With AM05, we obtain for Rh$_4$NiSi$_2$ (R$\bar{3}$m) an electronic DOS in a window of about ±0.2 eV centered on the Fermi energy of 0.769 states/eV per atom.
With LAK, we obtain for Co7Pt (Fmm2) an electronic DOS in a window of about ±0.2 eV centered on the Fermi energy of 0.671 states/eV per atom, a spin polarization near E$_F$ of -65.33 % and a largest single-site spin moment (m$_{max}$) of 1.953 μ_B.
With MS-B86bl, we obtain for Pd2PtC2 (C2) (-3% biaxial strain in the (010) plane) an electronic DOS in a window of about ±0.2 eV centered on the Fermi energy of 0.405 states/eV per atom.
With PBEsol, we obtain for Hf$_3$ZrFe$_4$ (P4/mmm) (+2.25% [110]/[001] shear strain) an electronic DOS in a window of about ±0.2 eV centered on the Fermi energy of 0.460 states/eV per atom, a strain energy per atom of 1.414 meV atom⁻¹ and a shearing stress (τ) of 1.373 GPa.
With r2SCAN, we obtain for Cs$_2$KVCl$_6$ (Fm$\bar{3}$m) (remark: doubtful: the average over energy may be far from the value at the Fermi level itself, and can even change the other way) an electronic DOS in a window of about ±0.2 eV centered on the Fermi energy of 0.793 states/eV per atom.
Calculations on CoSnBiSb (Pm) with mBEEF yield an electronic DOS in a window of about ±0.2 eV centered on the Fermi energy of 0.471 states/eV per atom, a spin polarization near E$_F$ of -20.33 % and a largest single-site spin moment (m$_{max}$) of 1.631 μ_B.
With PBEsol, we obtain for Hf4AuGeC2 (P-6m2) an electronic DOS in a window of about ±0.2 eV centered on the Fermi energy of 0.445 states/eV per atom, a modulus of rigidity (Hill average) of 81.34 GPa, an aggregate Young's modulus Y (VRH) of 210.4 GPa, a stiffness matrix element C11 of 291.6 GPa, a stiffness matrix element C12 of 102.0 GPa and a stiffness matrix element C13 of 111.0 GPa.
Calculations on CaCoGa$_6$ (P4/mmm) with r2SCAN yield an electronic DOS in a window of about ±0.2 eV centered on the Fermi energy of 0.366 states/eV per atom.
With PBEsol, we obtain for TiMoN$_2$ (P6$_3$/mmc) (+2.25% [1$\bar{1}$00]/[0001] shear strain) an electronic DOS in a window of about ±0.2 eV centered on the Fermi energy of 0.410 states/eV per atom, a strain energy per atom of 3.587 meV atom⁻¹ and a shearing stress (τ) of 5.288 GPa.
With rVV10, we obtain for CoTe (P4/nmm) an electronic DOS in a window of about ±0.2 eV centered on the Fermi energy of 1.027 states/eV per atom and a Fermi-surface average of v$_F$ of 2.806 10⁵ m/s.
Calculations on LaZrPd$_2$Ge$_2$ (P$\bar{3}$m1) with vdW-DF2 yield an electronic DOS in a window of about ±0.2 eV centered on the Fermi energy of 0.610 states/eV per atom.
Calculations on Nb$_5$Se$_4$ (I4/m) (-1.5% uniaxial deformation along [100]) with GFN1-xTB (tight binding) yield an electronic DOS in a window of about ±0.2 eV centered on the Fermi energy of 1.500 states/eV per atom.
With LDA, we obtain for TiFe$_4$In (F$\bar{4}$3m) (remark: doubtful) an electronic DOS in a window of about ±0.2 eV centered on the Fermi energy of 0.783 states/eV per atom, a spin polarization near E$_F$ of -8.52 %, a modulus of rigidity (Hill average) of 93.14 GPa, an aggregate Young's modulus Y (VRH) of 242.7 GPa, a stiffness matrix element C11 of 313.4 GPa and a stiffness matrix element C12 of 150.7 GPa.
Calculations on RuGe (C2/m) with HSE06 yield an electronic DOS in a window of about ±0.2 eV centered on the Fermi energy of 0.422 states/eV per atom.
Calculations on TaNb$_3$Mo$_3$Al (R3) (+1.5% isotropic strain within the (11$\bar{2}$0) plane) with MS-PBEl yield an electronic DOS in a window of about ±0.2 eV centered on the Fermi energy of 0.618 states/eV per atom.
Calculations on Zr$_5$Te$_4$ (I4/m) (-4.5% isotropic strain within the (001) plane) with PBEsol yield an electronic DOS in a window of about ±0.2 eV centered on the Fermi energy of 0.574 states/eV per atom, a strain energy per atom of 46.74 meV atom⁻¹ and an average in-plane stress (tensile positive) of -6.888 GPa.